Calculated properties

crystal; symmetry; case; functional; remark; ionization potential (IP) [eV]
GeSi2; I41/amd; (110) surface, 6.9 Å film, hydrogen-capped; PBEsol; -; 5.11
ZrSn3Se8 (zirconium tin selenide); P2/m; sheet, 2 layers thick; SOGGA; -; 5.80
Rb2PdO2 (rubidium palladium oxide); Cmc2_1; (0 1 0) face, t_film = 16.8 Å; r²SCAN; -; 1.79
LiLuTe2 (lithium lutetium telluride); R-3m; (11-20) face, t_film = 18.9 Å; LDA; -; 5.05
Ba2Ag2S2Se(0 0 1) slab; C2/m; t_film = 11.9 Å; r²SCAN; -; 4.47
SbSeO; -; S substituting for Sb in a sheet, 1 in 10; PBEsol; doubtful; 4.82
stannite CuZn2InS4(1 0 0) slab; -; t_film = 8.1 Å; r2SCAN+D3(BJ)-ATM+SOC; -; 5.17
MgZn2P2 (magnesium zinc phosphide); P-3m1; (11-20) face, t_film = 9.8 Å; HSE06; -; 4.95
Ag2In2GeO6(1 1 0) slab; C2/m; t_film = 9.4 Å; HSE06; -; 5.60
YScInN3 (yttrium scandium indium nitride); Pmmn; (0 1 0) face, t_film = 11.8 Å; LAK; -; 4.01
PtSnMoS6; P312; sheet, 3 layers; r²SCAN; doubtful: the cells may differ in a second way, such as a distortion that only some of them made, so their differences needn't come from the stated change; 5.90
BiSeBr; P3m1; sheet, 2 layers; rVV10; doubtful; 5.86